First-principles data

GeSbZn (P-3m1) | HSE | calculated band gap: 0.00 eV
CoW5 (Cmmm), -1.5% uniaxial strain along [100] | GGA-PBEsol | longest distance from Co to its first shell of neighbours: 2.670 Å | mean transverse strain: 0.490 %
CoMn2Ni (Cmmm) | LDA (remark: doubtful) | magnetocrystalline anisotropy (positive for an easy axis): 0.021 meV/atom | magnetocrystalline anisotropy per volume (positive for an easy axis): 0.329 MJ/m³ | orbital moment of the most magnetic element: 0.006 μB
2H-TaSe2 (P63/mmc), -3% uniaxial strain along [11-20] | rVV10 | density of states within about 0.2 eV of the Fermi level: 0.845 states/eV per atom | energy relative to the unstrained cell: 8.766 meV/atom | uniaxial stress, positive in tension: -4.267 GPa
Br6CsI (P-1), started as P-1 | r²SCAN | calculated smallest direct gap: 2.072 eV
C10H10AuN2Se8 (P-1), on the lattice of C10H10AuN2S8 | TASK | calculated band gap: 0.00 eV
C20H17N3O3 (P1) | DD-PBE0 | calculated smallest direct gap: 5.440 eV
Al2B2Cr3 (Cmmm), +2% biaxial strain in the (001) plane | PET-OMat-S (machine-learned potential) (remark: not the ground state) | energy relative to the unstrained cell: 9.538 meV/atom | mean in-plane stress, positive in tension: 6.894 GPa
DyHS (P-6m2) | MACE-MPA-0 (machine-learned potential) | volume: 15.2 Å³ per atom
CdPbSTe (R3m) | r²SCAN | volume: 27.2 Å³ per atom
AlAs3Ga5N3 (Cm) | PET-MAD-S 1.6 (machine-learned potential) (remark: without LO-TO splitting) | top optical phonon: 615 cm⁻¹
Ba2Ge2O7Pb (I4/mmm), at 10 GPa | r²SCAN | lattice constant a: 3.848 Å | lattice constant c: 20.31 Å | density: 8.163 g/cm³ | mean distance to the nearest neighbour: 2.087 Å | mean distance from the Ge site to its 6 nearest neighbours: 1.907 Å
Cd2MgO4Sn (Imm2), at 20 GPa | r²SCAN | longest distance from Mg to its first shell of neighbours: 1.981 Å | change in volume: -29.68 %
AlBrI2 (P-1) | HSE06+D3 | lattice constant a: 7.233 Å | lattice constant b: 7.674 Å | lattice constant c: 7.860 Å | density: 3.488 g/cm³ | mean distance to the nearest neighbour: 2.402 Å | shortest distance from Br to its first shell of neighbours: 2.251 Å
Cs4Pd2SeTe3 (C2/m), Cm order with 0% unlike pairs | optPBE-vdW (remark: doubtful: it includes the strain energy of another functional's geometry) | energy relative to the Pm order: 2.368 meV/atom
GeSeTe3Ti (Cmc2_1) | r2SCAN+D3(BJ) | energy of formation: -0.52 eV per atom